Relaxed structures from a DFT study of the reaction O-GaMe2* + iPrOH → O-GaMe(OiPr)* + CH4 (co-reactant's ligand exchange; following O-H* + GaMe3 → O-GaMe2* + CH4; the grafted Ga is bonded to one O and one OH of the surface) on α-cristobalite SiO2(101) with 4.9 single silanols per nm²

They can include metastable forms, forms that only their symmetry keeps from distorting, and reference structures, such as a clean host or a free molecule. Many lattices were held, and may come from another functional. Learned potentials proposed many of the starting structures, and made any amorphous part.

A slab (4 C, 1 Ga, 25 H, 65 O and 32 Si atoms), relaxed in r2SCAN+rVV10 with the first 40 atoms held:
127
Lattice="12.8567 0 0 -2.0524 12.6918 0 0 0 25" pbc="T T F"
H 7.08 2.814 6
H 3.353 5.987 6
H -0.375 9.16 6
H 8.755 12.333 6
H 1.73 0.184 6.474
H 10.859 3.357 6.474
H 7.132 6.53 6.474
H 3.405 9.703 6.474
O 5.86 1.102 7.332
O 2.133 4.275 7.332
O 11.262 7.448 7.332
O 7.535 10.621 7.332
Si 6.589 2.542 7.355
Si 2.862 5.715 7.355
Si -0.866 8.888 7.355
Si 8.264 12.061 7.355
Si 2.254 0.295 7.843
O 9.267 0.518 7.774
Si 11.383 3.467 7.843
O 5.539 3.691 7.774
Si 7.656 6.64 7.843
O 1.812 6.864 7.774
Si 3.929 9.813 7.843
O 10.941 10.037 7.774
O 0 2.816 7.898
O 9.129 5.989 7.898
O 5.402 9.162 7.898
O 1.675 12.335 7.898
Si 5.232 0.017 8.345
O 2.383 1.84 8.29
Si 1.505 3.19 8.345
O 11.512 5.013 8.29
Si 10.634 6.363 8.345
O 7.785 8.186 8.29
Si 6.907 9.536 8.345
O 4.058 11.358 8.29
O 7.806 2.577 8.414
O 4.078 5.75 8.414
O 0.351 8.923 8.414
O 9.481 12.096 8.414
Si 9.107 1.719 8.856
O 10.407 2.676 8.866
Si 5.379 4.895 8.854
O 6.682 5.85 8.864
Si 1.651 8.065 8.853
O 2.955 9.02 8.865
Si 10.78 11.237 8.854
O -0.775 12.193 8.865
O 5.216 0.662 9.825
O 1.523 3.833 9.822
O 10.651 7.002 9.825
O 6.952 10.185 9.817
O 1.457 7.482 10.347
O 10.575 10.653 10.347
O 8.925 1.149 10.364
O 5.195 4.346 10.362
O 0.057 2.174 11.239
O 9.193 5.337 11.243
O 5.455 8.522 11.195
Si 6.258 9.927 11.239
Si 4.536 0.442 11.275
Si 0.843 3.594 11.261
Si 9.974 6.758 11.263
O 1.701 11.72 11.272
O 5.233 11.139 11.547
O 3.566 1.675 11.635
O -0.181 4.808 11.573
O 8.948 7.964 11.589
Si 9.394 1.358 11.903
Si 5.645 4.568 11.903
Si 1.916 7.72 11.883
Si 11.06 10.859 11.882
O 3.392 7.112 12.142
O -0.334 10.236 12.118
O 10.865 0.769 12.18
O 7.114 3.955 12.172
O 2.044 9.283 12.24
O -1.683 12.428 12.245
O 9.47 2.92 12.297
O 5.777 6.138 12.286
O 5.749 0.453 12.361
Si 12.426 1.128 12.388
O 1.986 3.631 12.398
Si 8.665 4.316 12.395
O 11.128 6.785 12.397
Si 4.933 7.509 12.357
O 7.393 9.949 12.391
Si 1.203 10.664 12.419
Si -0.4 5.92 12.733
Si 8.724 9.086 12.738
Si 5.002 12.272 12.668
O 8.339 0.538 12.838
Si 3.316 2.791 12.8
O 4.58 3.81 12.843
O 0.866 6.923 12.827
O 9.99 10.085 12.827
O -0.16 1.802 13.846
O 8.914 5.014 13.85
O 5.168 8.271 13.794
O 1.442 11.295 13.858
O -0.746 5.185 14.146
H 6.07 8.196 14.142
H 4.956 10.529 14.108
O 4.639 11.449 14.077
H 0.758 1.763 14.162
O 2.977 2.139 14.228
H 9.83 4.98 14.167
O 8.361 8.36 14.153
H -0.342 4.324 14.309
H 8.723 7.477 14.301
H 6.665 2.301 14.515
H 3.668 1.569 14.687
Ga 2.731 11.536 15.113
O 4.794 0.647 15.357
H 5.489 3.238 15.447
C 6.3 2.508 15.525
H 3.364 9.237 15.941
H 7.115 2.957 16.1
C 5.803 1.239 16.192
H 6.649 0.536 16.276
C 3.111 10.177 16.437
H 2.235 10.008 17.066
H 3.947 10.477 17.073
H 4.389 2.186 17.508
C 5.237 1.497 17.576
H 4.886 0.565 18.031
H 5.992 1.938 18.233

A slab (4 C, 1 Ga, 25 H, 65 O and 32 Si atoms), relaxed in r2SCAN+rVV10 with the first 40 atoms held:
127
Lattice="12.8567 0 0 -2.0524 12.6918 0 0 0 25" pbc="T T F"
H 7.08 2.814 6
H 3.353 5.987 6
H -0.375 9.16 6
H 8.755 12.333 6
H 1.73 0.184 6.474
H 10.859 3.357 6.474
H 7.132 6.53 6.474
H 3.405 9.703 6.474
O 5.86 1.102 7.332
O 2.133 4.275 7.332
O 11.262 7.448 7.332
O 7.535 10.621 7.332
Si 6.589 2.542 7.355
Si 2.862 5.715 7.355
Si -0.866 8.888 7.355
Si 8.264 12.061 7.355
Si 2.254 0.295 7.843
O 9.267 0.518 7.774
Si 11.383 3.467 7.843
O 5.539 3.691 7.774
Si 7.656 6.64 7.843
O 1.812 6.864 7.774
Si 3.929 9.813 7.843
O 10.941 10.037 7.774
O 0 2.816 7.898
O 9.129 5.989 7.898
O 5.402 9.162 7.898
O 1.675 12.335 7.898
Si 5.232 0.017 8.345
O 2.383 1.84 8.29
Si 1.505 3.19 8.345
O 11.512 5.013 8.29
Si 10.634 6.363 8.345
O 7.785 8.186 8.29
Si 6.907 9.536 8.345
O 4.058 11.358 8.29
O 7.806 2.577 8.414
O 4.078 5.75 8.414
O 0.351 8.923 8.414
O 9.481 12.096 8.414
Si 9.107 1.719 8.855
O 10.407 2.676 8.867
Si 5.379 4.894 8.854
O 6.682 5.849 8.865
Si 1.651 8.065 8.853
O 2.955 9.019 8.865
Si 10.78 11.237 8.854
O -0.775 12.194 8.865
O 5.223 0.663 9.825
O 1.521 3.835 9.82
O 10.649 7 9.826
O 6.945 10.185 9.819
O 1.456 7.484 10.348
O 10.576 10.653 10.346
O 8.927 1.146 10.361
O 5.191 4.342 10.362
O 0.057 2.176 11.238
O 9.186 5.337 11.245
O 5.457 8.514 11.197
Si 6.254 9.923 11.242
Si 4.535 0.436 11.269
Si 0.842 3.596 11.259
Si 9.971 6.757 11.264
O 1.703 11.713 11.25
O 3.56 1.667 11.626
O -0.182 4.808 11.574
O 8.947 7.964 11.59
O 5.223 11.129 11.558
Si 9.395 1.356 11.9
Si 5.64 4.558 11.904
Si 1.913 7.721 11.885
Si 11.061 10.861 11.881
O 3.389 7.111 12.146
O -0.333 10.238 12.119
O 10.866 0.77 12.182
O 7.11 3.948 12.173
O 2.043 9.283 12.245
O -1.682 12.43 12.244
O 9.468 2.918 12.294
O 5.768 6.127 12.291
O 5.74 0.448 12.367
Si 12.428 1.13 12.388
O 1.99 3.634 12.393
Si 8.661 4.312 12.395
O 11.123 6.781 12.4
Si 4.931 7.503 12.36
O 7.392 9.949 12.391
Si 1.206 10.669 12.411
Si -0.402 5.92 12.734
Si 8.724 9.089 12.738
Si 4.997 12.272 12.671
O 8.339 0.531 12.829
Si 3.309 2.778 12.794
O 4.581 3.79 12.846
O 0.862 6.926 12.828
O 9.99 10.087 12.826
O -0.155 1.804 13.845
O 5.17 8.263 13.797
O 1.457 11.324 13.835
O 8.91 5.006 13.852
O -0.745 5.183 14.148
H 6.073 8.188 14.144
H 4.958 10.542 14.125
O 4.641 11.462 14.092
H 0.767 1.769 14.154
O 2.955 2.116 14.213
H 9.826 4.973 14.168
O 8.363 8.363 14.154
H -0.341 4.321 14.307
H 8.73 7.483 14.305
H 3.607 1.493 14.665
H 6.013 2.746 14.727
H 7.239 1.512 15.08
Ga 2.731 11.505 15.122
O 4.671 0.602 15.435
C 6.497 2.181 15.526
H 3.111 9.09 15.71
H 7.027 2.887 16.172
C 5.473 1.39 16.323
C 3.047 10.005 16.303
H 4.78 2.095 16.806
H 3.969 10.126 16.872
H 4.805 12.547 16.948
H 2.216 9.903 17.004
C 6.13 0.542 17.395
H 3.337 12.65 17.95
H 6.668 1.174 18.106

A slab (4 C, 1 Ga, 25 H, 65 O and 32 Si atoms), relaxed in r2SCAN+rVV10 with the first 40 atoms held:
127
Lattice="12.8567 0 0 -2.0524 12.6918 0 0 0 25" pbc="T T F"
H 7.08 2.814 6
H 3.353 5.987 6
H -0.375 9.16 6
H 8.755 12.333 6
H 1.73 0.184 6.474
H 10.859 3.357 6.474
H 7.132 6.53 6.474
H 3.405 9.703 6.474
O 5.86 1.102 7.332
O 2.133 4.275 7.332
O 11.262 7.448 7.332
O 7.535 10.621 7.332
Si 6.589 2.542 7.355
Si 2.862 5.715 7.355
Si -0.866 8.888 7.355
Si 8.264 12.061 7.355
Si 2.254 0.295 7.843
O 9.267 0.518 7.774
Si 11.383 3.467 7.843
O 5.539 3.691 7.774
Si 7.656 6.64 7.843
O 1.812 6.864 7.774
Si 3.929 9.813 7.843
O 10.941 10.037 7.774
O 0 2.816 7.898
O 9.129 5.989 7.898
O 5.402 9.162 7.898
O 1.675 12.335 7.898
Si 5.232 0.017 8.345
O 2.383 1.84 8.29
Si 1.505 3.19 8.345
O 11.512 5.013 8.29
Si 10.634 6.363 8.345
O 7.785 8.186 8.29
Si 6.907 9.536 8.345
O 4.058 11.358 8.29
O 7.806 2.577 8.414
O 4.078 5.75 8.414
O 0.351 8.923 8.414
O 9.481 12.096 8.414
Si 9.107 1.719 8.855
O 10.407 2.676 8.867
Si 5.379 4.894 8.856
O 6.682 5.849 8.865
Si 1.65 8.066 8.854
O 2.956 9.019 8.865
Si 10.78 11.237 8.854
O -0.775 12.194 8.865
O 5.224 0.662 9.824
O 1.518 3.837 9.82
O 10.646 7 9.827
O 6.951 10.184 9.818
O 10.577 10.651 10.346
O 8.925 1.145 10.361
O 5.195 4.347 10.367
O 1.454 7.495 10.352
O 0.044 2.186 11.239
O 5.457 8.516 11.197
Si 6.254 9.925 11.238
Si 4.532 0.441 11.267
Si 0.835 3.602 11.258
O 9.181 5.344 11.251
Si 9.967 6.763 11.265
O 1.7 11.718 11.258
O 5.223 11.135 11.541
O 3.558 1.676 11.613
O -0.183 4.819 11.572
O 8.945 7.973 11.589
Si 9.39 1.357 11.901
Si 5.638 4.562 11.912
Si 1.909 7.733 11.89
Si 11.058 10.867 11.881
O 3.384 7.122 12.147
O -0.337 10.246 12.128
O 10.86 0.771 12.185
O 7.108 3.955 12.187
O -1.685 12.438 12.234
O 9.463 2.919 12.29
O 5.759 6.131 12.301
O 2.037 9.294 12.26
O 5.739 0.454 12.363
Si 12.421 1.135 12.387
O 1.983 3.636 12.39
Si 8.661 4.316 12.4
O 11.12 6.79 12.4
Si 4.927 7.511 12.362
O 7.387 9.955 12.392
Si 1.2 10.68 12.424
Si -0.406 5.929 12.734
Si 8.72 9.096 12.738
Si 4.994 12.27 12.659
O 8.332 0.533 12.831
Si 3.303 2.78 12.786
O 4.577 3.788 12.849
O 0.858 6.934 12.831
O 9.985 10.097 12.826
O -0.159 1.803 13.846
O 5.161 8.28 13.795
O 1.443 11.343 13.847
O 8.918 5.002 13.859
O -0.753 5.191 14.146
H 6.062 8.204 14.148
H 4.918 10.518 14.094
O 4.624 11.447 14.068
H 0.761 1.76 14.157
O 2.95 2.105 14.2
H 9.836 4.974 14.168
O 8.359 8.373 14.154
H -0.335 4.338 14.318
H 8.739 7.501 14.316
H 3.64 1.54 14.668
H 6.604 1.522 14.893
Ga 2.734 11.568 15.115
O 4.783 0.681 15.396
H 4.987 3.325 15.431
C 5.954 1.418 15.779
H 3.093 9.179 15.821
C 5.53 2.806 16.222
C 2.993 10.118 16.37
H 6.41 3.402 16.477
H 5.045 12.422 16.537
C 6.728 0.703 16.872
H 2.123 10.04 17.024
H 3.88 10.267 16.987
H 4.884 2.74 17.103
H 7.597 1.296 17.172
H 6.091 0.554 17.75

A slab (4 C, 1 Ga, 25 H, 65 O and 32 Si atoms), relaxed in r2SCAN+rVV10 with the first 40 atoms held:
127
Lattice="12.8567 0 0 -2.0524 12.6918 0 0 0 25" pbc="T T F"
H 7.08 2.814 6
H 3.353 5.987 6
H -0.375 9.16 6
H 8.755 12.333 6
H 1.73 0.184 6.474
H 10.859 3.357 6.474
H 7.132 6.53 6.474
H 3.405 9.703 6.474
O 5.86 1.102 7.332
O 2.133 4.275 7.332
O 11.262 7.448 7.332
O 7.535 10.621 7.332
Si 6.589 2.542 7.355
Si 2.862 5.715 7.355
Si -0.866 8.888 7.355
Si 8.264 12.061 7.355
Si 2.254 0.294 7.843
O 9.266 0.518 7.774
Si 11.383 3.467 7.843
O 5.539 3.691 7.774
Si 7.656 6.64 7.843
O 1.812 6.864 7.774
Si 3.929 9.813 7.843
O 10.942 10.037 7.774
O 0 2.816 7.898
O 9.129 5.989 7.898
O 5.402 9.162 7.898
O 1.675 12.335 7.898
Si 5.232 0.017 8.345
O 2.383 1.84 8.29
Si 1.505 3.19 8.345
O 11.512 5.013 8.29
Si 10.634 6.363 8.345
O 7.785 8.186 8.29
Si 6.907 9.536 8.345
O 4.058 11.358 8.29
O 7.806 2.577 8.414
O 4.078 5.75 8.414
O 0.351 8.923 8.414
O 9.48 12.096 8.414
Si 9.107 1.719 8.856
O 10.408 2.676 8.867
Si 5.379 4.894 8.855
O 6.682 5.85 8.865
Si 1.651 8.065 8.853
O 2.955 9.02 8.866
Si 10.78 11.237 8.854
O -0.775 12.194 8.866
O 5.219 0.665 9.824
O 1.52 3.839 9.819
O 10.65 7.002 9.826
O 6.945 10.186 9.819
O 1.459 7.482 10.347
O 10.579 10.651 10.346
O 8.93 1.146 10.362
O 5.195 4.341 10.362
O 0.05 2.191 11.244
O 9.18 5.35 11.249
O 5.451 8.526 11.204
Si 6.254 9.931 11.244
Si 4.533 0.449 11.271
Si 0.839 3.609 11.258
Si 9.969 6.767 11.264
O 1.696 11.729 11.266
O 3.562 1.683 11.629
O -0.182 4.826 11.569
O 8.95 7.98 11.585
O 5.229 11.142 11.56
Si 9.398 1.364 11.9
Si 5.644 4.565 11.904
Si 1.916 7.726 11.883
Si 11.062 10.868 11.88
O -0.334 10.243 12.127
O 10.866 0.775 12.188
O 7.112 3.952 12.178
O 3.389 7.115 12.151
O 2.046 9.291 12.231
O -1.679 12.439 12.229
O 9.473 2.928 12.285
O 5.773 6.135 12.281
O 5.741 0.46 12.362
Si 12.429 1.137 12.389
O 1.987 3.651 12.389
Si 8.663 4.319 12.397
O 11.12 6.793 12.402
Si 4.932 7.508 12.363
O 7.392 9.957 12.393
Si 1.206 10.671 12.415
Si -0.403 5.934 12.733
Si 8.726 9.099 12.737
Si 4.998 12.286 12.671
O 8.338 0.549 12.833
Si 3.308 2.798 12.793
O 4.58 3.807 12.848
O 0.86 6.94 12.829
O 9.989 10.101 12.828
O 5.172 8.256 13.805
O -0.149 1.798 13.85
O 8.915 5.004 13.857
O 1.456 11.302 13.851
O -0.746 5.196 14.146
H 6.077 8.184 14.145
H 4.973 10.574 14.15
O 4.637 11.485 14.095
H 0.775 1.771 14.153
O 2.95 2.143 14.215
H 9.832 4.97 14.17
O 8.366 8.371 14.152
H -0.32 4.349 14.322
H 8.747 7.498 14.31
H 3.628 1.559 14.679
H 7.052 1.873 14.828
H 5.802 3.089 15.133
Ga 2.728 11.555 15.12
O 4.731 0.662 15.38
C 6.443 2.339 15.606
H 3.396 9.27 15.944
C 5.593 1.308 16.329
H 7.114 2.849 16.304
C 3.111 10.199 16.444
H 6.258 0.552 16.778
H 4.066 2.671 16.987
H 2.223 10.004 17.048
H 3.923 10.507 17.105
C 4.743 1.929 17.422
H 4.142 1.168 17.926
H 5.368 2.428 18.168

A slab (4 C, 1 Ga, 25 H, 65 O and 32 Si atoms), relaxed in r2SCAN+rVV10 with the first 40 atoms held:
127
Lattice="12.8567 0 0 -2.0524 12.6918 0 0 0 25" pbc="T T F"
H 7.08 2.814 6
H 3.353 5.987 6
H -0.375 9.16 6
H 8.755 12.333 6
H 1.73 0.184 6.474
H 10.859 3.357 6.474
H 7.132 6.53 6.474
H 3.405 9.703 6.474
O 5.86 1.102 7.332
O 2.133 4.275 7.332
O 11.262 7.448 7.332
O 7.535 10.621 7.332
Si 6.589 2.542 7.355
Si 2.862 5.715 7.355
Si -0.866 8.888 7.355
Si 8.264 12.061 7.355
Si 2.254 0.294 7.843
O 9.266 0.518 7.774
Si 11.383 3.467 7.843
O 5.539 3.691 7.774
Si 7.656 6.64 7.843
O 1.812 6.864 7.774
Si 3.929 9.813 7.843
O 10.942 10.037 7.774
O 0 2.816 7.898
O 9.129 5.989 7.898
O 5.402 9.162 7.898
O 1.675 12.335 7.898
Si 5.232 0.017 8.345
O 2.383 1.84 8.29
Si 1.505 3.19 8.345
O 11.512 5.013 8.29
Si 10.634 6.363 8.345
O 7.785 8.186 8.29
Si 6.907 9.536 8.345
O 4.058 11.358 8.29
O 7.806 2.577 8.414
O 4.078 5.75 8.414
O 0.351 8.923 8.414
O 9.48 12.096 8.414
Si 9.102 1.717 8.849
Si 5.381 4.896 8.847
Si 10.776 11.24 8.848
O 10.41 2.669 8.868
O 6.683 5.849 8.868
Si 1.649 8.067 8.857
O 2.957 9.015 8.866
O -0.774 12.192 8.868
O 5.298 0.66 9.819
O 10.656 6.993 9.832
O 6.921 10.17 9.831
O 1.563 3.775 9.855
O 8.874 1.12 10.331
O 5.193 4.329 10.349
O 10.536 10.684 10.343
O 1.433 7.511 10.36
O 1.867 11.583 11.176
Si 4.653 0.326 11.252
O 0.095 2.099 11.258
Si 0.912 3.495 11.301
O 9.295 5.279 11.273
Si 10.04 6.717 11.298
O 5.535 8.475 11.273
Si 6.318 9.896 11.301
O 3.578 1.501 11.58
O -0.076 4.71 11.662
O 9.006 7.892 11.682
O 5.29 11.072 11.707
Si 9.404 1.286 11.849
Si -1.75 10.821 11.849
Si 5.722 4.507 11.867
Si 1.957 7.679 11.886
O -0.272 10.197 11.92
O 10.868 0.609 11.99
O 3.434 7.043 12.023
O 7.189 3.874 12.062
O 9.572 2.845 12.24
Si 12.383 1.035 12.335
O 5.796 6.049 12.328
O 2.071 9.223 12.346
Si 1.238 10.617 12.337
O -1.643 12.374 12.323
O 5.796 0.403 12.389
Si 8.735 4.223 12.372
O 11.234 6.726 12.388
Si 4.961 7.433 12.378
O 7.509 9.901 12.389
O 2.06 3.42 12.459
Si 3.448 2.645 12.702
O 8.384 0.535 12.846
O 4.688 3.664 12.797
Si -0.318 5.861 12.78
Si 8.825 9.054 12.806
O 10.117 10.025 12.841
Si 5.052 12.227 12.822
O 0.956 6.851 12.855
O 1.327 11.373 13.729
O 12.522 1.792 13.78
O 8.855 4.835 13.868
O 5.172 8.041 13.871
H 4.89 8.947 14.048
O 3.433 1.875 14.186
O -0.647 5.148 14.207
H 9.736 5.071 14.186
H -0.374 4.226 14.289
O 8.675 8.453 14.299
O 4.787 11.547 14.26
H 7.868 7.962 14.487
H 12.37 1.263 14.568
H 4.303 1.921 14.631
H 4.075 11.98 14.796
Ga 1.116 12.607 15.015
O 4.887 0.211 15.627
H -1.299 12.149 15.55
C 1.54 0.024 16.055
H 1.24 1.068 16.168
H 7.276 0.426 16.746
H 6.458 1.998 16.753
C 5.147 0.303 17.036
H -0.372 12.288 17.05
C 6.478 1.008 17.216
H 3.866 10.99 17.191
H 4.354 0.909 17.506
H 2.126 11.112 17.504
C 3.09 11.607 17.655
H 6.714 1.128 18.277
H 3.281 11.656 18.73
